{"formula": "rhombohedral AgCu₂Sn", "sg": "R3̄m, rhombohedral", "xc": "r2SCAN", "formation energy [eV per atom]": 0.14}
{"formula": "Li4NaF5", "sg": "I4/mmm", "xc": "SevenNet-l3i5 (machine-learned potential)", "formation energy [eV per atom]": -2.89}
{"formula": "tetragonal Cs₄PtNiH₄", "sg": "P4/mmm, tetragonal", "xc": "MACE-MPA-0 (machine-learned potential)", "formation energy [eV per atom]": -0.17}
{"formula": "orthorhombic NaSe₂NbO₇", "sg": "Cmcm, orthorhombic", "xc": "vdW-DF-cx", "formation energy [eV per atom]": -1.55}
{"formula": "cubic BiP", "sg": "F4̄3m, cubic", "xc": "PBEsol", "formation energy [eV per atom]": 0.41}
{"formula": "CaAl2", "sg": "P6/mmm", "case": "started as P-3m1", "xc": "PET-MAD-S 1.6 (machine-learned potential)", "formation energy [eV per atom]": -0.28, "lab value": "CaAl2 (Fd-3m): formation enthalpy = -100 kJ/mol"}
{"formula": "hexagonal LiBa₆Sc", "sg": "P6̄m2, hexagonal", "xc": "PET-MAD-S 1.6 (machine-learned potential)", "formation energy [eV per atom]": 0.21}
{"formula": "orthorhombic HAlSe₂", "sg": "Pnma, orthorhombic", "xc": "PBEsol+D3(BJ)", "remark": "doubtful: it includes the strain energy of another functional's geometry", "formation energy [eV per atom]": -0.47}
{"formula": "orthorhombic TaNbRu₅Co", "sg": "Immm, orthorhombic", "xc": "PBE", "formation energy [eV per atom]": -0.15}
{"formula": "orthorhombic Cr₂OTeBr₂", "sg": "Pmm2, orthorhombic", "xc": "PBE", "remark": "doubtful: it includes the strain energy of another functional's geometry", "formation energy [eV per atom]": -0.76}
{"formula": "trigonal Ni₃AuSn₂", "sg": "P3̄m1, trigonal", "xc": "r2SCAN", "remark": "doubtful: it includes the strain energy of another functional's geometry", "formation energy [eV per atom]": -0.07}
{"formula": "SrHfSb2Se2", "sg": "P4mm", "xc": "PBEsol", "formation energy [eV per atom]": -0.95}
{"formula": "NbMoO5", "sg": "Amm2", "xc": "PBEsol", "remark": "doubtful: it includes the strain energy of another functional's geometry", "formation energy [eV per atom]": -2.35}
{"formula": "orthorhombic Al₃PAsSb", "sg": "Imm2, orthorhombic", "xc": "PBEsol", "formation energy [eV per atom]": -0.33}
{"formula": "monoclinic Cd₆MgSeTe₆", "sg": "Cm, monoclinic", "xc": "MS2", "remark": "doubtful: it includes the strain energy of another functional's geometry", "formation energy [eV per atom]": -0.50}
{"formula": "CsCl-type TmCd", "xc": "PET-OMat-S (machine-learned potential)", "formation energy [eV per atom]": -0.32}
{"formula": "tetragonal CaZn₂Pb₂", "sg": "P4/nmm, tetragonal", "xc": "r2SCAN", "remark": "doubtful: it includes the strain energy of another functional's geometry", "formation energy [eV per atom]": -0.19}
{"formula": "AgPdCrF6", "sg": "P-31c", "xc": "PBE+U", "formation energy [eV per atom]": -2.05}
{"formula": "trigonal BaGaGeH", "sg": "P3m1, trigonal", "xc": "PBEsol", "remark": "doubtful: it includes the strain energy of another functional's geometry", "formation energy [eV per atom]": -0.55}
{"formula": "trigonal Ti₃Mo₃C₂N₄", "sg": "P3̄m1, trigonal", "xc": "vdW-DF-C09", "remark": "doubtful: it includes the strain energy of another functional's geometry", "formation energy [eV per atom]": -0.94}
{"formula": "Si5C2Ge2Sn", "sg": "R3m", "xc": "r2SCAN", "formation energy [eV per atom]": 0.47}
{"formula": "rhombohedral Zr₅Al₂C₃", "sg": "R3̄m, rhombohedral", "xc": "vdW-DF-cx", "remark": "doubtful: it includes the strain energy of another functional's geometry", "formation energy [eV per atom]": -0.82}
{"formula": "tetragonal BaLi₂Se₂", "sg": "I4/mmm, tetragonal", "xc": "PBEsol", "formation energy [eV per atom]": -1.57}
{"formula": "rhombohedral Mg₄S₂SeTe", "sg": "R3m, rhombohedral", "xc": "PET-OMAD-S (machine-learned potential)", "formation energy [eV per atom]": -1.18}
{"formula": "cubic AuZn₃", "sg": "Pm3̄m, cubic", "xc": "MACE-MPA-0 (machine-learned potential)", "formation energy [eV per atom]": -0.12, "lab value": "AuZn3 (Pm-3n): formation enthalpy = -93.8 kJ/mol, or -0.243 eV/atom (298 K)"}
{"formula": "MnFe2", "sg": "P-3m1", "xc": "LDA", "formation energy [eV per atom]": -0.08}
{"formula": "hexagonal ordered Zr₀.₅Ti₀.₅N", "sg": "P6̄m2, hexagonal", "xc": "PBEsol", "formation energy [eV per atom]": -1.83}
{"formula": "orthorhombic CuGaSSe", "sg": "I2₁2₁2₁, orthorhombic", "xc": "PBEsol", "formation energy [eV per atom]": -0.53}
{"formula": "BaMgGa4", "sg": "Pmmm", "xc": "MACE-MPA-0 (machine-learned potential)", "formation energy [eV per atom]": -0.24}
{"formula": "SnSi3C2Ge2", "sg": "P3m1", "xc": "MACE-MPA-0 (machine-learned potential)", "remark": "doubtful: it includes the strain energy of another functional's geometry", "formation energy [eV per atom]": 0.21}
{"formula": "monoclinic ZrPtP₂Cl₂", "sg": "Pm, monoclinic", "xc": "PBEsol", "remark": "doubtful: it includes the strain energy of another functional's geometry", "formation energy [eV per atom]": -0.90}
{"formula": "orthorhombic AuScHf₂O₆", "sg": "Pmm2, orthorhombic", "xc": "LDA", "remark": "doubtful: it includes the strain energy of another functional's geometry", "formation energy [eV per atom]": -2.98}